With mBEEF, we obtain for the (100) surface of TiPtPdAu (space group I-4m2) (7.9 Å film) a calculated band-gap energy of 0.0 eV. With optB88-vdW, we obtain for Pt₂Au (110) (space group I4/mmm) (7.9-Å-thick slab) (remark: doubtful: it includes the strain energy of another functional's geometry) a surface energy per unit area of 1.8 J/m2. With r2SCAN, we obtain for HfNi4Al3 (space group R-3m) an a of 4.153 angstrom and a c of 20.62 angstrom. With r2SCAN, we obtain for Ta on the Mo site (8-fold site) in V₄Mo₃Co (space group P4/mmm) (site fraction 1/12) an electronic density of states near the Fermi level (within about 0.4 eV) of 0.828 states/eV per atom, a spin polarization near the Fermi level of 19.74 %, a total spin moment m_s of the cell of 5.412 μB and a maximum atom-resolved spin moment of 1.515 μB.